First-principles data

When Ba₂Pd₃O₅ (space group Cmmm) is calculated with HSE06 hybrid DFT (remark: doubtful), the calculated lowest direct bandgap is 1.201 eV.
When wurtzite CdSe (space group P63mc) (+2.25% shear strain between [11-20] and [0001]) is calculated with GAM, the calculated lowest direct bandgap is 0.499 eV. When unstrained CdSe (P63mc) is measured, the band gap is 1.7 eV (300 K).
We ran HSE06 hybrid DFT on Ca₃AsBrCl₂ (space group P4/mmm) (lattice fixed to that of Ca₃PBrCl₂) and found that its calculated lowest direct bandgap is 2.568 eV, its Voigt–Reuss–Hill shear modulus is 27.88 GPa, its Young's modulus (Voigt–Reuss–Hill average) is 69.13 GPa, its elastic stiffness constant C11 is 100.6 GPa, its elastic stiffness constant C12 is 13.70 GPa and its elastic stiffness constant C13 is 15.44 GPa.
When HgZn₂S₂Se (space group P3m1) is calculated with DFT (PBEsol) (remark: doubtful: the gap is so narrow that the bands may be crossed or inverted), the calculated lowest direct bandgap is 0.036 eV.
When SrCa2As2 (space group P-3m1) is calculated with EV93, the calculated lowest direct bandgap is 2.218 eV.
When Ge₂Si₇C (space group Imm2) (applied [010]–[100] shear of +3%) is calculated with HSE06 hybrid DFT, the calculated lowest direct bandgap is 0.439 eV.
We ran GW (G0W0@HSE06) on Y₂CN₂O₂ (space group P6₃/mmc) and found that its calculated lowest direct bandgap is 5.862 eV.
We ran PBEsol+D3(BJ) on HgGaBr4 (space group P-1) (+3% biaxial strain in the (001) plane) and found that its calculated lowest direct bandgap is 2.459 eV.
When C₂N₄O₄Te₃ (space group C2/c) is calculated with r²SCAN+D3(BJ), the calculated lowest direct bandgap is 0.766 eV.
We ran DFT-LDA on SnIBr₂ (space group C2/m) (under biaxial strain of -3% in the (001) plane) and found that its calculated lowest direct bandgap is 1.882 eV.
When chalcopyrite CuGaS₂ (ε_[110] = -2%, uniaxial) is calculated with DFT (PBEsol), the calculated lowest direct bandgap is 0.756 eV. Measurements on unstrained CuGaS2 (chalcopyrite, I-42d) find a band gap of 2.4 eV (300 K).
When C4H16B5NO11 (space group P1) is calculated with HSE12, the calculated lowest direct bandgap is 7.712 eV.